Simulation summary

We ran ωB97X-D3(BJ) on gaseous SnCl(NH2)3⁻ (doublet, anion of: triamidochlorotin) and found that its largest N-Sn-N angle is 107 degrees.